Simulation summary

compound & symmetry & case & theory & remark & result \\
\hline
MoSi$_{2}$ & I4/mmm & randomly located silicon vacancy defects (V_Si), 5% of Si sites, equivalent to 3.2 per 100 total lattice sites & DFT (PBEsol) & - & typical Mo–Mo nearest-neighbor distance 3.14 Å; typical separation of Mo from its nearest Si neighbour 2.58 Å; typical Si–Si nearest-neighbor distance 2.59 Å \\
bare Mo(110) & - & imidazole adsorbed, 1.12 nm² cell, gas at 10 Pa & transition-state theory on optB88-vdW//r²SCAN+rVV10 & not checked against measurements & log10 of the equilibrium fractional coverage by the intact molecule at 250 °C, ignoring reactions 0.0 \\
the second transition state in the aqueous cleavage of the Si-Ge bond of Si(GeH3)(OH)2-GeH3 (a cluster model of SiGe) by F⁻ & - & 3 further explicit waters, etchant at 1 mol/L, associative path; at this point: Si-Ge breaks & ωB97M-V/SMD//B3LYP-D4 & - & Si–Ge(leaving group) Wiberg bond index 0.38; IAO partial charge of the central Si 1.48 e; partial charge on the leaving germanium from intrinsic atomic orbital analysis -0.26 e \\
zinc blende GaAs & - & copper interstitial (Cu$_\text{i}$), q = +1 & HSE06 hybrid DFT & rough, as it relaxed to another structure than r2SCAN's; that move may be an artifact of one k-point & isotropic on-site force constant of Cu 2.3 eV/Å² \\